Calculated properties

r²SCAN predicts that an In atom (bonded to 6 O; 3.94 Å from the defect) at interstitial H (charge -1; as H on metal; nearest metals Zn at 1.6 Å, Zn at 1.8 Å, In at 2.7 Å, In at 2.7 Å and Zn at 3.2 Å) in amorphous InGaZnO4 (remark: not checked against measurements; a learned potential made the glass; usually not the lowest form at this charge; includes a lasting rearrangement of the glass; without the cell's charged background, about 0.2 eV higher per unit of positive charge; with the core hole its sign may differ) has an In 1s binding energy shift without final-state effects, relative to the In average in the defect-free film of -0.23 eV and an initial-state In 1s core-level binding energy shift relative to the same atom in the defect-free structure of 0.00 eV.